Relaxed structures from a DFT study of these cases:
- an S vacancy with added F near the interface of h-BN on monolayer MoS2
- an S vacancy near the interface of h-BN on monolayer MoS2

They can include metastable forms and reference structures, such as a clean host or a free molecule. Learned potentials proposed many of the starting structures, and made any amorphous part.

A periodic cell (B126FMo26N126S52, net moment 1 μB), relaxed in r2SCAN+rVV10:
331
Lattice="11.4384 0 0 0 19.8119 0 0 0 16.3476" pbc="T T T"
S 5.041 0.223 1.503
S 1.983 0.984 1.494
S 10.325 1.745 1.474
S 7.229 2.518 1.495
S 4.169 3.273 1.511
S 1.109 4.045 1.487
S 9.435 4.815 1.487
S 6.362 5.56 1.512
S 3.296 6.322 1.511
S 0.211 7.087 1.508
S 8.563 7.849 1.511
S 5.488 8.602 1.515
S 2.408 9.363 1.514
S 10.765 10.127 1.514
S 7.687 10.887 1.515
S 4.608 11.646 1.515
S 1.525 12.406 1.513
S 9.885 13.169 1.512
S 6.809 13.93 1.512
S 3.728 14.692 1.51
S 0.645 15.443 1.501
S 9.004 16.208 1.502
S 5.924 16.97 1.501
S 2.854 17.742 1.501
S 11.206 18.487 1.481
S 8.116 19.253 1.482
Mo 0.212 0.457 3.029
Mo 8.552 1.224 3.03
Mo 10.773 3.55 3.015
Mo 1.09 17.224 3.045
Mo 9.444 17.993 3.044
Mo 6.357 18.752 3.046
Mo 5.486 2 3.062
Mo 2.407 2.76 3.059
Mo 7.686 4.285 3.059
Mo 4.607 5.048 3.069
Mo 1.535 5.814 3.06
Mo 9.885 6.579 3.059
Mo 6.807 7.333 3.07
Mo 3.729 8.094 3.071
Mo 0.648 8.858 3.069
Mo 9.006 9.619 3.07
Mo 5.928 10.378 3.072
Mo 2.847 11.14 3.071
Mo 11.205 11.903 3.07
Mo 8.128 12.665 3.071
Mo 5.048 13.426 3.069
Mo 1.966 14.186 3.065
Mo 10.326 14.948 3.064
Mo 7.247 15.711 3.063
Mo 4.167 16.472 3.061
Mo 3.285 19.524 3.058
S 10.316 1.706 4.521
S 5.046 0.214 4.614
S 1.959 0.979 4.611
S 7.252 2.502 4.612
S 4.164 3.265 4.621
S 1.086 4.034 4.605
S 9.451 4.795 4.604
S 6.37 5.551 4.623
S 3.288 6.316 4.625
S 0.208 7.078 4.618
S 8.569 7.84 4.624
S 5.488 8.599 4.628
S 2.406 9.362 4.627
S 10.766 10.126 4.626
S 7.689 10.887 4.628
S 4.607 11.649 4.628
S 1.525 12.413 4.626
S 9.887 13.176 4.626
S 6.81 13.938 4.625
S 3.726 14.7 4.622
S 0.647 15.46 4.617
S 9.008 16.227 4.617
S 5.925 16.984 4.616
S 2.842 17.743 4.612
S 11.218 18.486 4.587
S 8.105 19.258 4.587
F 10.082 0.758 6.015
N 4.564 5.186 7.929
B 4.836 6.601 7.931
B 2.384 7.073 7.944
N 6.199 7.074 7.937
N 3.747 7.546 7.937
N 1.296 8.018 7.948
B 8.921 8.016 7.948
N 10.283 8.489 7.939
N 7.832 8.962 7.949
B 10.556 9.905 7.941
N 9.466 10.849 7.942
B 9.738 12.265 7.946
N 10.283 15.097 7.95
B 4.837 0.001 8.005
N 3.745 0.943 8.003
B 4.019 2.357 7.994
N 5.383 2.828 7.993
N 2.928 3.3 7.997
B 5.655 4.242 7.972
B 3.201 4.714 7.957
N 7.017 4.713 8.002
B 0.749 5.185 8.021
N 2.111 5.658 7.957
B 9.738 5.656 8.029
B 7.288 6.128 7.968
N 11.099 6.129 8.001
N 8.649 6.601 7.974
B 11.372 7.544 7.957
B 6.47 8.49 7.957
B 4.019 8.962 7.977
B 1.569 9.433 7.968
N 5.381 9.434 7.989
N 2.93 9.905 8
N 0.48 10.377 7.96
B 8.103 10.377 7.96
B 5.653 10.849 8.017
B 3.203 11.321 8.028
N 7.014 11.321 7.998
B 0.752 11.793 7.976
N 4.564 11.793 8.049
N 2.113 12.264 8.018
B 7.286 12.737 7.991
N 11.101 12.736 7.951
B 4.835 13.208 8.037
N 8.648 13.208 7.954
B 2.385 13.68 8.011
N 6.197 13.68 8.015
N 3.746 14.151 8.029
B 11.372 14.153 7.958
N 1.296 14.623 7.98
B 8.921 14.625 7.956
B 6.469 15.095 7.991
B 4.018 15.567 8.001
N 7.831 15.568 7.971
B 1.567 16.04 7.992
N 5.38 16.038 7.99
N 2.929 16.51 7.991
B 10.555 16.513 8.007
N 0.478 16.984 8.02
B 8.105 16.985 8.016
B 5.654 17.455 7.993
B 3.2 17.927 7.998
N 7.016 17.927 8.028
N 4.563 18.398 7.984
N 2.111 18.87 8.046
B 2.381 0.473 8.059
N 6.199 0.472 8.053
N 1.293 1.415 8.14
B 6.474 1.885 8.064
N 7.834 2.357 8.149
B 1.566 2.828 8.086
N 0.478 3.773 8.112
B 8.106 3.77 8.097
N 9.466 4.244 8.122
N 9.466 17.457 8.057
B 0.747 18.4 8.099
B 7.292 19.342 8.103
N 8.646 -0.002 8.234
B 10.555 3.299 8.206
B 9.739 18.87 8.182
N 11.102 19.337 8.234
B 11.369 0.945 8.251
B 8.925 1.416 8.255
N 10.285 1.895 8.349
B 3.746 7.55 11.247
B 1.295 8.021 11.249
N 6.469 8.493 11.243
B 10.282 8.493 11.249
N 4.018 8.964 11.24
B 7.831 8.965 11.243
N 1.567 9.437 11.241
B 5.38 9.436 11.239
B 2.929 9.908 11.238
N 10.554 9.908 11.241
B 0.478 10.38 11.24
N 8.104 10.38 11.239
N 5.652 10.851 11.237
B 9.465 10.852 11.24
N 3.201 11.323 11.238
B 7.014 11.323 11.239
N 0.75 11.795 11.241
B 4.563 11.795 11.238
B 2.112 12.267 11.241
N 9.737 12.267 11.244
N 7.287 12.739 11.244
B 11.099 12.739 11.247
N 4.835 13.21 11.243
B 8.648 13.21 11.25
N 2.384 13.682 11.248
B 6.197 13.682 11.248
N 4.835 0.002 11.304
B 8.648 0.002 11.341
N 2.384 0.474 11.318
B 6.197 0.474 11.315
B 3.745 0.945 11.305
B 1.294 1.417 11.33
N 6.469 1.889 11.313
B 10.282 1.889 11.345
N 4.018 2.361 11.296
B 7.831 2.361 11.325
N 1.567 2.833 11.315
B 5.38 2.832 11.295
B 2.928 3.304 11.294
N 10.555 3.305 11.334
B 0.477 3.776 11.313
N 8.103 3.776 11.309
N 5.652 4.247 11.28
B 9.465 4.248 11.31
N 3.201 4.719 11.275
B 7.014 4.719 11.283
N 0.75 5.192 11.287
B 4.563 5.191 11.267
B 2.112 5.663 11.271
N 9.738 5.663 11.285
N 7.286 6.135 11.265
B 11.099 6.135 11.276
N 4.835 6.606 11.253
B 8.648 6.606 11.266
N 2.384 7.078 11.254
B 6.197 7.078 11.252
N 11.372 7.55 11.256
N 8.921 8.021 11.251
B 3.746 14.154 11.25
N 11.371 14.154 11.259
B 1.295 14.625 11.262
N 8.92 14.626 11.265
N 6.469 15.097 11.262
B 10.282 15.097 11.274
N 4.018 15.569 11.263
B 7.831 15.569 11.274
N 1.567 16.04 11.28
B 5.38 16.041 11.27
B 2.929 16.512 11.279
N 10.554 16.512 11.3
B 0.478 16.984 11.303
N 8.103 16.984 11.3
N 5.652 17.456 11.288
B 9.465 17.456 11.316
N 3.201 17.927 11.295
B 7.014 17.928 11.305
N 0.751 18.398 11.328
B 4.563 18.399 11.295
B 2.112 18.87 11.314
N 9.737 18.87 11.345
N 7.285 19.342 11.327
B 11.099 19.342 11.343
N 11.372 0.945 11.353
N 8.92 1.417 11.35
B 3.201 11.325 14.45
N 4.561 11.797 14.429
B 4.833 13.212 14.448
N 8.648 0.005 14.517
B 11.37 0.948 14.5
N 1.293 1.42 14.519
B 8.92 1.419 14.487
B 6.47 1.891 14.539
N 10.281 1.891 14.466
N 7.831 2.362 14.498
B 1.565 2.835 14.525
B 10.553 3.306 14.475
N 0.475 3.778 14.499
B 8.103 3.777 14.503
N 9.463 4.249 14.482
N 7.013 4.72 14.542
B 0.748 5.192 14.529
B 9.736 5.663 14.515
B 7.285 6.136 14.548
N 11.097 6.136 14.528
N 8.646 6.607 14.538
B 11.37 7.551 14.544
N 1.294 8.024 14.543
B 8.918 8.023 14.545
B 6.468 8.496 14.529
B 4.017 8.968 14.505
N 7.829 8.967 14.534
B 1.567 9.439 14.514
N 5.379 9.44 14.491
N 2.928 9.911 14.478
B 10.554 9.91 14.541
N 0.477 10.382 14.52
B 8.101 10.383 14.52
B 5.65 10.854 14.462
N 9.463 10.854 14.539
N 7.012 11.326 14.482
B 0.75 11.797 14.506
N 2.111 12.268 14.463
B 9.736 12.268 14.541
B 7.284 12.741 14.496
N 11.098 12.739 14.539
N 8.646 13.212 14.54
B 2.383 13.683 14.479
N 6.194 13.684 14.475
N 3.744 14.155 14.461
N 1.294 14.626 14.528
B 6.467 15.098 14.521
B 4.016 15.569 14.509
N 5.378 16.041 14.528
N 2.928 16.513 14.544
B 9.737 18.874 14.54
B 7.286 19.345 14.547
N 11.098 19.346 14.529
B 4.835 0.004 14.573
B 2.382 0.477 14.555
N 6.197 0.476 14.556
N 3.744 0.948 14.573
B 4.017 2.363 14.57
N 5.379 2.834 14.566
N 2.926 3.306 14.564
B 5.652 4.249 14.567
B 3.199 4.721 14.574
N 4.562 5.193 14.589
N 2.109 5.665 14.563
B 4.834 6.609 14.569
B 2.383 7.08 14.555
N 6.196 7.08 14.559
N 3.745 7.553 14.553
N 10.281 8.495 14.551
B 11.371 14.155 14.552
B 8.918 14.627 14.565
N 10.281 15.098 14.586
N 7.829 15.57 14.563
B 1.566 16.041 14.551
B 10.553 16.514 14.583
N 0.477 16.986 14.577
B 8.102 16.985 14.572
B 5.651 17.456 14.56
N 9.464 17.458 14.579
B 3.2 17.928 14.567
N 7.013 17.929 14.568
B 0.748 18.402 14.558
N 4.562 18.4 14.576
N 2.11 18.873 14.566

A periodic cell (B126FMo26N126S52, charge +1), relaxed in r2SCAN+rVV10:
331
Lattice="11.4384 0 0 0 19.8119 0 0 0 16.3476" pbc="T T T"
S 4.83 0.605 1.487
S 1.748 1.368 1.466
S 10.091 2.137 1.466
S 7.011 2.904 1.489
S 3.95 3.665 1.49
S 0.862 4.432 1.483
S 9.209 5.193 1.495
S 6.136 5.948 1.508
S 3.059 6.71 1.51
S 11.414 7.472 1.513
S 8.334 8.229 1.517
S 5.254 8.989 1.521
S 2.174 9.751 1.522
S 10.535 10.509 1.523
S 7.456 11.27 1.524
S 4.375 12.031 1.525
S 1.295 12.788 1.522
S 9.656 13.546 1.519
S 6.576 14.31 1.52
S 3.498 15.069 1.515
S 0.416 15.819 1.501
S 8.772 16.583 1.499
S 5.699 17.355 1.506
S 2.627 18.111 1.486
S 10.975 18.876 1.47
S 7.89 19.646 1.482
Mo 3.065 0.094 3.023
Mo 11.417 0.857 3.015
Mo 8.333 1.623 3.024
Mo 5.259 2.385 3.045
Mo 2.183 3.147 3.024
Mo 10.534 3.911 3.027
Mo 0.856 17.611 3.031
Mo 9.216 18.375 3.029
Mo 6.139 19.144 3.045
Mo 7.455 4.671 3.053
Mo 4.378 5.431 3.058
Mo 1.297 6.193 3.057
Mo 9.654 6.955 3.063
Mo 6.575 7.716 3.071
Mo 3.494 8.478 3.074
Mo 0.416 9.239 3.075
Mo 8.776 10.001 3.077
Mo 5.696 10.763 3.08
Mo 2.615 11.525 3.08
Mo 10.975 12.285 3.078
Mo 7.898 13.047 3.078
Mo 4.816 13.81 3.077
Mo 1.737 14.569 3.069
Mo 10.096 15.33 3.062
Mo 7.017 16.093 3.064
Mo 3.938 16.856 3.056
S 4.813 0.603 4.593
S 1.753 1.368 4.551
S 10.088 2.135 4.553
S 7.022 2.884 4.597
S 3.933 3.645 4.599
S 0.857 4.401 4.592
S 9.22 5.166 4.605
S 6.136 5.93 4.617
S 3.053 6.692 4.618
S 11.416 7.453 4.62
S 8.338 8.216 4.626
S 5.255 8.98 4.63
S 2.173 9.744 4.632
S 10.536 10.507 4.632
S 7.458 11.27 4.634
S 4.375 12.035 4.634
S 1.295 12.799 4.632
S 9.659 13.562 4.629
S 6.579 14.325 4.628
S 3.495 15.089 4.623
S 0.417 15.851 4.612
S 8.781 16.613 4.61
S 5.697 17.374 4.61
S 2.611 18.137 4.593
S 10.974 18.879 4.559
S 7.905 19.657 4.589
F 11.428 0.887 6.443
B 11.417 0.87 7.898
N 1.34 7.94 7.948
N 10.327 8.413 7.948
N 0.523 10.298 7.945
B 0.795 11.713 7.947
N 11.143 12.656 7.934
B 11.416 14.071 7.949
N 6.246 0.394 8.025
B 6.516 1.811 8.035
N 5.425 2.754 8
B 5.697 4.17 7.972
B 3.247 4.641 8.004
N 7.059 4.642 7.974
B 0.793 5.103 8.025
N 4.609 5.113 7.954
N 2.156 5.581 7.986
B 9.781 5.585 8.008
B 7.331 6.058 7.966
N 11.144 6.053 7.984
B 4.881 6.528 7.962
N 8.692 6.529 7.966
B 2.429 6.996 7.964
N 6.242 7.001 7.968
N 3.791 7.47 7.974
B 11.416 7.467 7.952
B 8.964 7.943 7.966
B 6.514 8.416 8.003
B 4.064 8.885 8.005
N 7.875 8.886 7.998
B 1.613 9.355 7.962
N 5.424 9.357 8.035
N 2.974 9.827 8
B 10.599 9.828 7.951
B 8.146 10.301 8.006
B 5.696 10.771 8.046
N 9.508 10.771 7.97
B 3.247 11.242 8.007
N 7.057 11.243 8.039
N 4.607 11.714 8.041
N 2.157 12.184 7.968
B 9.78 12.185 7.959
B 7.329 12.657 8.011
B 4.878 13.128 8.014
N 8.69 13.128 7.975
B 2.429 13.599 7.968
N 6.239 13.6 8.007
N 3.79 14.072 7.985
N 1.34 14.542 7.956
B 8.963 14.542 7.972
B 6.511 15.014 7.981
N 10.325 15.014 7.968
B 4.061 15.489 7.978
N 7.873 15.486 7.979
B 1.61 15.958 8.009
N 5.423 15.96 7.971
N 2.972 16.433 7.995
B 10.598 16.428 8.049
B 8.148 16.901 8.02
B 5.697 17.376 7.984
N 7.06 17.847 8.002
B 3.241 17.852 8.039
N 4.607 18.32 8.009
B 7.339 19.264 8.046
B 4.884 19.736 8.039
N 3.799 0.866 8.1
B 4.065 2.282 8.06
N 7.871 2.284 8.092
N 2.979 3.229 8.084
N 0.522 3.695 8.12
B 8.147 3.699 8.052
N 9.507 4.174 8.088
N 0.523 16.895 8.085
N 9.506 17.367 8.091
N 2.155 18.792 8.132
N 8.696 19.734 8.131
B 2.43 0.404 8.181
B 8.971 1.347 8.177
B 1.617 2.749 8.169
B 10.592 3.221 8.171
B 0.786 18.316 8.166
B 9.79 18.784 8.167
N 11.14 19.238 8.247
N 1.364 1.346 8.27
N 10.308 1.826 8.268
N 9.012 7.864 11.25
N 6.561 8.336 11.244
N 4.11 8.808 11.245
B 7.923 8.808 11.245
N 1.659 9.28 11.248
B 5.472 9.28 11.244
B 3.02 9.752 11.247
N 10.646 9.751 11.247
B 0.569 10.224 11.249
N 8.195 10.223 11.242
N 5.744 10.695 11.244
B 9.557 10.695 11.247
N 3.293 11.166 11.249
B 7.106 11.167 11.245
B 4.654 11.639 11.249
N 2.476 0.316 11.316
B 6.288 0.315 11.309
N 0.024 0.788 11.318
B 3.836 0.786 11.309
B 1.385 1.258 11.304
N 9.011 1.259 11.316
N 6.56 1.731 11.305
B 10.375 1.729 11.302
N 4.109 2.203 11.301
B 7.923 2.201 11.305
N 1.659 2.676 11.308
B 5.471 2.674 11.296
B 3.02 3.147 11.297
N 10.647 3.148 11.303
B 0.57 3.619 11.298
N 8.195 3.618 11.291
N 5.744 4.09 11.281
B 9.558 4.09 11.291
N 3.293 4.563 11.282
B 7.106 4.562 11.278
N 0.842 5.035 11.286
B 4.654 5.034 11.273
B 2.203 5.506 11.276
N 9.83 5.506 11.278
N 7.379 5.977 11.261
B 11.191 5.978 11.274
N 4.927 6.449 11.255
B 8.741 6.45 11.263
N 2.476 6.921 11.26
B 6.289 6.921 11.252
N 0.025 7.393 11.258
B 3.838 7.394 11.253
B 1.387 7.865 11.255
B 10.374 8.337 11.251
N 0.842 11.638 11.252
B 2.203 12.11 11.255
N 9.829 12.11 11.252
N 7.378 12.582 11.251
B 11.191 12.582 11.258
N 4.927 13.053 11.255
B 8.74 13.054 11.257
N 2.476 13.525 11.264
B 6.289 13.525 11.258
N 0.025 13.996 11.27
B 3.837 13.996 11.265
B 1.387 14.468 11.275
N 9.012 14.468 11.269
N 6.561 14.94 11.269
B 10.374 14.94 11.279
N 4.11 15.411 11.276
B 7.923 15.412 11.277
N 1.659 15.883 11.29
B 5.471 15.883 11.279
B 3.02 16.354 11.29
N 10.646 16.355 11.297
B 0.57 16.827 11.301
N 8.195 16.826 11.294
N 5.744 17.298 11.291
B 9.557 17.298 11.303
N 3.293 17.769 11.302
B 7.105 17.769 11.299
N 0.842 18.241 11.315
B 4.654 18.24 11.301
B 2.203 18.712 11.312
N 9.828 18.712 11.315
N 7.377 19.184 11.309
B 11.191 19.185 11.308
N 4.926 19.656 11.308
B 8.74 19.655 11.314
N 5.457 9.304 14.45
B 5.729 10.719 14.446
B 2.46 0.342 14.496
B 0.009 0.813 14.455
N 3.821 0.813 14.537
N 1.371 1.285 14.463
B 8.998 1.284 14.506
N 10.359 1.756 14.466
B 1.643 2.699 14.498
N 3.004 3.171 14.54
B 10.631 3.17 14.5
N 0.554 3.642 14.505
N 9.542 4.114 14.54
B 0.826 5.057 14.541
B 4.912 6.475 14.541
N 8.725 6.474 14.548
B 2.461 6.946 14.545
N 6.274 6.947 14.525
N 3.823 7.418 14.521
B 8.996 7.89 14.527
B 6.546 8.362 14.482
N 10.358 8.361 14.545
B 4.096 8.833 14.485
N 7.907 8.833 14.483
B 1.645 9.304 14.534
N 3.006 9.775 14.495
B 10.631 9.776 14.54
B 8.179 10.248 14.48
N 9.541 10.719 14.519
B 3.279 11.19 14.495
N 7.09 11.191 14.452
N 4.64 11.662 14.46
N 2.189 12.133 14.54
B 9.813 12.134 14.543
B 7.362 12.605 14.491
B 4.912 13.076 14.495
N 8.723 13.077 14.532
N 6.273 13.548 14.5
N 3.823 14.02 14.537
B 6.545 14.963 14.543
N 0.555 16.852 14.544
N 9.543 17.323 14.538
B 3.277 17.795 14.545
B 0.827 18.267 14.498
N 2.188 18.739 14.502
B 9.815 18.738 14.501
N 11.176 19.21 14.463
N 8.726 19.681 14.513
N 6.274 0.341 14.568
B 6.547 1.756 14.572
B 4.093 2.228 14.556
N 7.909 2.227 14.552
N 5.456 2.7 14.59
B 8.181 3.643 14.559
B 5.729 4.115 14.586
B 3.277 4.586 14.56
N 7.091 4.587 14.582
N 4.639 5.059 14.577
N 2.188 5.53 14.556
B 9.814 5.53 14.551
B 7.363 6.003 14.554
N 11.175 6.001 14.555
B 0.01 7.417 14.556
N 1.372 7.889 14.55
N 0.555 10.247 14.55
B 0.827 11.662 14.558
N 11.175 12.605 14.578
B 2.461 13.548 14.554
B 0.01 14.021 14.585
N 1.372 14.492 14.585
B 8.996 14.492 14.56
N 10.358 14.965 14.583
B 4.095 15.435 14.557
N 7.907 15.435 14.561
B 1.644 15.908 14.565
N 5.456 15.907 14.563
N 3.005 16.38 14.563
B 10.632 16.38 14.555
B 8.181 16.851 14.558
B 5.729 17.323 14.572
N 7.091 17.795 14.568
N 4.639 18.267 14.567
B 7.364 19.21 14.552
B 4.911 19.682 14.56

A periodic cell (B126FMo26N126S52, net moment 1 μB), relaxed in r2SCAN+rVV10:
331
Lattice="11.4384 0 0 0 19.8119 0 0 0 16.3476" pbc="T T T"
S 1.968 0.359 1.487
S 10.324 1.114 1.474
S 7.241 1.881 1.493
S 4.167 2.643 1.501
S 1.102 3.406 1.485
S 9.434 4.172 1.483
S 6.359 4.927 1.502
S 3.291 5.688 1.5
S 0.21 6.451 1.495
S 8.561 7.215 1.497
S 5.484 7.971 1.5
S 2.408 8.729 1.497
S 10.765 9.494 1.496
S 7.685 10.254 1.497
S 4.606 11.01 1.494
S 1.524 11.768 1.49
S 9.882 12.536 1.493
S 6.809 13.295 1.491
S 3.727 14.053 1.482
S 0.64 14.81 1.473
S 9.005 15.585 1.484
S 5.93 16.338 1.471
S 2.858 17.119 1.469
S 11.203 17.88 1.468
S 8.126 18.641 1.47
S 5.039 19.418 1.479
Mo 8.566 0.604 3.035
Mo 5.487 1.37 3.05
Mo 2.407 2.129 3.049
Mo 10.768 2.902 3.019
Mo 1.529 5.179 3.049
Mo 9.884 5.942 3.047
Mo 2.846 10.507 3.05
Mo 11.205 11.271 3.05
Mo 5.046 12.791 3.045
Mo 1.965 13.552 3.037
Mo 10.323 14.319 3.041
Mo 7.248 15.079 3.04
Mo 4.168 15.84 3.028
Mo 1.094 16.598 3.007
Mo 9.445 17.369 3.03
Mo 6.355 18.126 3.012
Mo 3.285 18.896 3.035
Mo 0.205 19.655 3.032
Mo 7.683 3.653 3.051
Mo 4.605 4.417 3.058
Mo 6.804 6.703 3.056
Mo 3.726 7.464 3.056
Mo 0.648 8.226 3.052
Mo 9.005 8.988 3.054
Mo 5.925 9.747 3.054
Mo 8.125 12.032 3.051
S 1.961 0.345 4.6
S 10.334 1.142 4.564
S 7.252 1.868 4.606
S 4.164 2.633 4.61
S 1.08 3.397 4.597
S 9.452 4.157 4.596
S 6.366 4.922 4.612
S 3.283 5.686 4.612
S 0.207 6.447 4.605
S 8.567 7.21 4.609
S 5.484 7.973 4.612
S 2.406 8.734 4.609
S 10.767 9.497 4.608
S 7.686 10.258 4.609
S 4.604 11.018 4.605
S 1.526 11.782 4.602
S 9.886 12.546 4.603
S 6.805 13.306 4.601
S 3.724 14.067 4.591
S 0.648 14.834 4.585
S 9.008 15.597 4.598
S 5.925 16.356 4.584
S 2.843 17.11 4.579
S 11.23 17.851 4.558
S 8.094 18.627 4.556
S 5.048 19.393 4.59
F 9.841 19.129 6.365
B 9.74 19.082 7.828
N 4.562 5.399 7.946
N 2.108 5.869 7.948
B 4.834 6.813 7.928
B 2.381 7.284 7.918
N 3.743 7.755 7.894
N 1.291 8.227 7.922
B 6.468 8.699 7.932
B 4.016 9.171 7.894
N 7.829 9.169 7.946
B 1.565 9.643 7.909
N 5.378 9.642 7.902
N 2.927 10.115 7.897
B 10.552 10.113 7.931
N 0.476 10.586 7.918
B 8.101 10.585 7.929
B 5.65 11.058 7.923
N 9.463 11.056 7.925
B 3.199 11.531 7.935
N 7.011 11.528 7.929
B 0.749 12.001 7.944
N 4.561 12.002 7.949
B 9.736 12.472 7.945
N 3.744 1.153 8.026
B 4.017 2.571 7.998
B 1.567 3.043 8.033
N 5.377 3.042 8.006
N 2.928 3.514 7.978
N 0.475 3.983 8.038
B 5.652 4.456 7.993
B 3.199 4.927 7.951
N 7.012 4.928 8.031
B 0.746 5.398 7.998
B 9.735 5.868 8.042
B 7.285 6.341 8.005
N 11.096 6.341 8.013
N 8.646 6.812 8.025
N 6.196 7.284 7.953
B 11.368 7.755 7.966
B 8.918 8.226 7.98
N 10.279 8.698 7.963
N 2.111 12.474 7.966
B 7.284 12.944 7.962
N 11.099 12.943 7.962
B 4.833 13.416 7.995
N 8.646 13.413 7.967
B 2.383 13.889 8.014
N 6.194 13.886 8
N 3.745 14.36 8.035
B 11.371 14.358 8.021
N 1.294 14.831 8.041
B 8.917 14.829 8.031
B 6.469 15.301 8.041
B 4.837 0.209 8.051
B 2.386 0.682 8.081
N 6.19 0.684 8.08
N 1.299 1.63 8.1
B 8.91 1.615 8.148
B 6.466 2.097 8.064
N 10.281 2.096 8.125
N 7.826 2.573 8.107
B 10.55 3.507 8.079
B 8.101 3.985 8.075
N 9.463 4.455 8.077
N 10.282 15.296 8.064
B 4.019 15.774 8.056
N 7.827 15.767 8.069
B 1.563 16.248 8.079
N 5.379 16.246 8.055
N 2.928 16.718 8.078
B 10.541 16.718 8.123
N 0.477 17.191 8.122
B 8.113 17.185 8.109
B 5.658 17.663 8.058
B 3.206 18.134 8.084
N 7.016 18.134 8.077
N 4.565 18.605 8.058
N 2.12 19.077 8.124
B 7.293 19.558 8.121
N 8.631 0.221 8.184
B 11.376 1.157 8.164
N 9.459 17.64 8.161
B 0.757 18.608 8.173
N 11.122 19.557 8.236
B 4.565 5.384 11.247
B 2.114 5.856 11.244
N 9.74 5.856 11.247
N 7.288 6.328 11.239
B 11.101 6.328 11.242
N 4.837 6.799 11.231
B 8.65 6.8 11.236
N 2.386 7.271 11.228
B 6.199 7.271 11.229
B 3.748 7.743 11.225
N 11.374 7.743 11.228
B 1.297 8.215 11.224
N 8.922 8.215 11.226
N 6.471 8.686 11.221
B 10.284 8.687 11.225
N 4.02 9.158 11.218
B 7.833 9.158 11.223
N 1.569 9.63 11.219
B 5.382 9.63 11.219
B 2.931 10.102 11.219
N 10.557 10.102 11.223
B 0.48 10.574 11.223
N 8.105 10.573 11.224
N 5.655 11.045 11.221
B 9.467 11.045 11.228
N 3.203 11.516 11.222
B 7.016 11.517 11.228
N 0.752 11.988 11.231
B 4.565 11.988 11.225
B 2.114 12.46 11.232
N 9.739 12.46 11.241
N 7.288 12.932 11.241
B 11.101 12.932 11.245
N 4.837 13.403 11.236
N 2.386 13.875 11.245
B 6.199 13.875 11.249
B 3.748 14.347 11.249
N 4.837 0.195 11.305
B 8.65 0.194 11.315
N 2.386 0.667 11.31
B 6.199 0.665 11.306
B 3.748 1.138 11.3
N 11.373 1.139 11.322
B 1.296 1.61 11.308
N 8.922 1.611 11.316
N 6.471 2.082 11.295
B 10.284 2.082 11.309
N 4.02 2.554 11.285
B 7.834 2.553 11.295
N 1.569 3.026 11.289
B 5.382 3.025 11.279
B 2.93 3.497 11.275
N 10.557 3.498 11.287
B 0.48 3.969 11.277
N 8.105 3.969 11.274
N 5.654 4.44 11.259
B 9.467 4.441 11.269
N 3.203 4.912 11.253
B 7.016 4.912 11.257
N 0.752 5.384 11.252
B 8.65 13.404 11.253
N 11.373 14.346 11.266
B 1.296 14.818 11.266
N 8.922 14.818 11.278
N 6.471 15.29 11.27
B 10.284 15.291 11.286
N 4.02 15.762 11.266
B 7.833 15.763 11.286
N 1.569 16.233 11.288
B 5.382 16.233 11.277
B 2.93 16.705 11.286
N 10.556 16.705 11.312
B 0.479 17.176 11.309
N 8.104 17.177 11.313
N 5.654 17.648 11.296
B 9.466 17.649 11.313
N 3.203 18.12 11.301
B 7.016 18.12 11.31
N 0.752 18.591 11.325
B 4.564 18.591 11.301
B 2.113 19.062 11.313
N 9.739 19.063 11.336
N 7.287 19.535 11.321
B 11.099 19.534 11.322
N 9.468 4.442 14.44
B 9.739 5.856 14.435
N 8.65 6.799 14.436
N 3.748 14.348 14.428
B 4.02 15.763 14.44
B 8.923 1.612 14.542
B 6.473 2.083 14.545
N 10.285 2.085 14.526
N 7.834 2.556 14.515
B 1.569 3.027 14.539
N 5.383 3.027 14.544
B 10.556 3.499 14.483
N 0.479 3.971 14.494
B 8.107 3.97 14.47
B 5.656 4.441 14.517
B 3.203 4.914 14.54
N 7.017 4.913 14.47
B 0.751 5.385 14.487
N 4.566 5.385 14.533
N 2.113 5.857 14.523
B 7.289 6.328 14.464
N 11.101 6.328 14.451
B 4.838 6.8 14.53
B 2.386 7.272 14.533
N 6.2 7.271 14.501
B 11.373 7.743 14.482
N 1.296 8.215 14.521
B 8.922 8.214 14.469
B 6.472 8.686 14.512
N 10.283 8.686 14.481
B 4.021 9.159 14.544
N 7.833 9.157 14.498
B 1.569 9.63 14.529
N 5.383 9.63 14.535
N 2.931 10.103 14.538
B 10.556 10.101 14.513
N 0.48 10.574 14.523
B 8.105 10.573 14.519
B 5.654 11.046 14.517
N 9.467 11.045 14.528
B 3.204 11.518 14.502
N 7.016 11.518 14.521
B 0.753 11.989 14.509
N 4.565 11.99 14.491
N 2.115 12.461 14.481
B 9.74 12.46 14.533
B 7.288 12.933 14.515
N 11.102 12.932 14.519
B 4.837 13.405 14.461
N 8.65 13.404 14.536
B 2.387 13.876 14.452
N 6.199 13.877 14.479
B 11.375 14.347 14.509
N 1.298 14.819 14.464
B 8.922 14.819 14.541
B 6.471 15.291 14.49
N 10.285 15.29 14.542
N 7.832 15.762 14.536
B 1.57 16.234 14.477
N 5.381 16.235 14.463
N 2.931 16.706 14.451
N 0.481 17.176 14.528
B 5.654 17.649 14.511
B 3.203 18.12 14.5
N 4.564 18.592 14.517
N 2.114 19.063 14.538
B 4.837 0.195 14.554
N 8.651 0.197 14.584
B 2.386 0.667 14.56
N 6.199 0.668 14.566
N 3.748 1.139 14.568
B 11.374 1.14 14.558
N 1.297 1.612 14.559
B 4.021 2.555 14.562
N 2.931 3.499 14.553
N 3.748 7.743 14.551
B 10.557 16.705 14.554
B 8.105 17.177 14.562
N 9.467 17.649 14.588
N 7.015 18.121 14.558
B 0.753 18.592 14.55
B 9.74 19.064 14.587
B 7.289 19.536 14.572
N 11.102 19.536 14.581
